First-principles data

With r²SCAN+rVV10, we obtain for Cl2 adsorbed on bare α-quartz SiO2(0001), closed by siloxane bridges (coverage 0.70 per nm², intact) a net Bader charge on the adsorbate of 0.01 e and a vacuum level shift on adsorption of 0.01 eV.
Calculations on the (C_Al–N_O) defect complex in alpha-Al2O3 [R-3c] (charge -1, spin 1/2, about C1 symmetry, nucleus: N with 1 C at 1.38 Å and 3 Al at 1.90 to 2.01 Å, part of the defect, 1.38 Å from the atom with the most spin) with HSE06 (remark: this charge is never the stable one) yield a net p spin on the atom (in its PAW sphere) of 0.049 electrons.
With r²SCAN+rVV10//rev-vdW-DF2, we obtain for cyclo[CH(CH2CH3)CH2CH2CH2CH2]* → cyclo[C(CH2CH3)CH2CH2CH2CH2]* + H* on Ni-terminated δ-Ni2Si(100) (axes b < a < c) (remark: the same calculation in rev-vdW-DF2 missed its lab check) an activation barrier from the adsorbed reactant of 0.86 eV and an energy of the transition state relative to the gas-phase reactant of -0.19 eV.
With r²SCAN, we obtain for one F atom replacing one O atom in a-InGaZnO4 at a reduced density of 5.53 g/cm³ (at an O site originally bonded to Ga at 1.81 Å, Ga at 1.90 Å, In at 2.14 Å) (remark: a learned potential made the glass; not checked against measurements; one site in one model; in a larger cell the conduction band may take its electrons; includes a lasting rearrangement of the glass) a transition level below conduction band (+1/-1) of -1.03 eV.
With GGA-PBEsol, we obtain for the band of the antisymmetric Si-H stretch of SiH3 bonded to Si (4 modes per cell) at the reacting site after the step Si2H6(g) → SiH3* + SiH3* (at the two atoms of one dimer (bare Si and bare Si)) on otherwise H-terminated Si(001)-2×1 (2.4 nm² cell) (remark: the product may have lower forms) a harmonic wavenumber (intensity-weighted mean) of 2145 cm-1.
Calculations on Fe_Ga in beta-Ga2O3 [C2/m] (charge +1, spin 2, on the Ga site with 6 O at a mean 2.00 Å, about C1 symmetry, nucleus: O with 1 Fe at 1.87 Å and 2 Ga at 1.88 Å, 1.87 Å from the atom with the most spin) with PBEsol on HSE06 geometries (remark: the ground state is unsure) yield an isotropic ¹⁷O hyperfine coupling a of -6.63 MHz, an axial ¹⁷O hyperfine coupling b (A∥ = a + 2b) of -3.55 MHz, a quadrupole coupling eQVzz/h of ¹⁷O of 5.87 MHz and a net spin on the atom (in its Voronoi cell) of 0.108 electrons.
With HSE06, we obtain for C_O in o-HfO2 [Pca21] (in its lowest form at each charge) (remark: not checked against measurements) a transition level above valence band (-1/-2) of 3.10 eV, a pressure coefficient of the transition level's height above the valence band (-1/-2) of 19 meV/GPa and a pressure coefficient of the transition level's depth below the conduction band (-1/-2) of -11 meV/GPa.
With HISS, we obtain for an O vacancy near the interface of amorphous Al2O3 on amorphous SiO2 (3.7 Å into the amorphous Al2O3 from interface 1, at a site bonded to 3 Al) (remark: one site in one model; includes a wider rearrangement of the stack; not converged with the cell's size; a lower structure may be missing; the same calculation in HSE06 missed its lab check) an effective correlation energy U (charge +1) of -1.87 eV.